IGZO (InGaZnO$_{4}$) [P2/m, monoclinic], $\mathrm{W_{In}}$ center, Ga and Zn ordered in rows, charge +1, spin 1, on the In site with 6 O at a mean 2.19 Å, about C2h symmetry, nucleus: Zn with 4 O at 1.96 to 2.04 Å, 3.55 Å from the atom with the most spin, mean of 4 alike | r2SCAN on HSE06 geometries (remark: sensitive to the k-mesh) | ⁶⁷Zn quadrupolar coupling constant C$_{Q}$: 7.52 MHz | Voronoi spin population of the atom: 0.002 electrons
wurtzite zinc oxide, $\mathrm{N_{O}}$–$\mathrm{Ag_{Zn}}$, charge 0, spin 1, about C1 symmetry, nucleus: Zn with 3 O at 1.95 to 1.98 Å and 1 N at 1.97 Å, 1.97 Å from the atom with the most spin | HSE (remark: the ground state is unsure) | ⁶⁷Zn quadrupolar coupling constant C$_{Q}$: 5.61 MHz | η: 0.46 | Voronoi spin population of the atom: 0.023 electrons | net s-electron spin within the atom's projector augmented-wave sphere: -0.006 electrons | PAW-sphere p spin population of the atom: -0.002 electrons | d-orbital spin population in the atom's PAW sphere: 0.029 electrons
bixbyite In2O3 [Ia-3], Ga on In's site next to Zn on In's site, charge 0, spin 1/2, on the In site with 6 O at a mean 2.18 Å and the In site with 6 O at a mean 2.19 Å, about C1 symmetry, nucleus: Zn with 5 O at 2.00 to 2.30 Å, part of the defect, 2.66 Å from the atom with the most spin | PBEsol on HSE06 geometries (remark: a lower, rearranged state exists) | ⁶⁷Zn quadrupolar coupling constant C$_{Q}$: -17.3 MHz | Voronoi spin population of the atom: 0.021 electrons
alpha-alumina, $\mathrm{Zn_{Al}}$–$\mathrm{C_{O}}$, charge +2, spin 1/2, about C1 symmetry, nucleus: Zn with 3 O at 1.85 to 2.13 Å and 1 C at 2.11 Å, part of the defect, 2.11 Å from the atom with the most spin | r2SCAN on HSE06 geometries | ⁶⁷Zn quadrupolar coupling constant C$_{Q}$: -28.9 MHz | Voronoi spin population of the atom: 0.046 electrons
wurtzite GaN [P63mc], Fe on Ga's site next to Zn on Ga's site, charge -1, spin 5/2, about Cs symmetry, nucleus: Zn with 4 N at 2.02 to 2.03 Å, part of the defect, 3.17 Å from the atom with the most spin | HSE | ⁶⁷Zn quadrupolar coupling constant C$_{Q}$: 3.05 MHz | η: 0.46 | Voronoi spin population of the atom: 0.011 electrons | net s-electron spin within the atom's projector augmented-wave sphere: 0.001 electrons | PAW-sphere p spin population of the atom: 0.005 electrons | d-orbital spin population in the atom's PAW sphere: 0.005 electrons
rutile GeO2 [P42/mnm], Zn on Ge's site, charge 0, spin 1, about Cs symmetry, nucleus: Zn with 6 O at 1.94 to 2.09 Å, part of the defect, 2.09 Å from the atom with the most spin | DD-PBE0 on HSE06 geometries | ⁶⁷Zn quadrupolar coupling constant C$_{Q}$: 36.5 MHz | Voronoi spin population of the atom: 0.165 electrons